Computed values

[DFT-r2SCAN] rhombohedral Co2Cu5Al (R-3m), +1.5% uniaxial strain along [0001]: density of states within about 0.2 eV of the Fermi level = 0.452 states/eV per atom, spin polarisation near the Fermi level = -36.56 %, largest spin moment on one atom = 1.940 μB
[DFT-r2SCAN] TiNbSn2As2 (P4mm), +4.5% biaxial strain in the (001) plane, other dimensions held: mean distance to the nearest neighbour = 2.735 Å, shortest distance from Nb to its first shell of neighbours = 2.717 Å, longest distance from Nb to its first shell of neighbours = 3.029 Å
[BEEF-vdW] KNa5As2 (Immm) (remark: without LO-TO splitting): highest zone-center phonon frequency = 266 cm⁻¹
[DFT-PBEsol] monoclinic MnFeCo3Ni3 (C2/m): density of states within about 0.2 eV of the Fermi level = 1.219 states/eV per atom, spin polarisation near the Fermi level = -8.72 %, shear modulus (Hill average) = 107.9 GPa, Young's modulus (Hill average) = 274.4 GPa, largest spin moment on one atom = 2.705 μB, Poisson's ratio (Hill average) = 0.272
[DFT-r2SCAN] tetragonal MgIr2Sn2 (P4/nmm): energy relative to the P-3m1 structure = 204.6 meV/atom
[DFT-HSE06] monoclinic Cd2Hg3Se2TeS2 (Pm), at 4.5 GPa: computed smallest direct gap = 0.638 eV
[DFT-HSE06] C10H14O4Pt (P-1) (remark: doubtful): mean electron effective mass = 2.56 electron masses
[DFT-HSE06] cubic MgHf3N4 (Pm-3m): density of states within about 0.2 eV of the Fermi level = 0.128 states/eV per atom, shear modulus (Hill average) = 186.9 GPa, Young's modulus (Hill average) = 453.0 GPa, elastic constant C11 = 522.2 GPa, elastic constant C12 = 131.9 GPa, elastic constant C44 = 181.6 GPa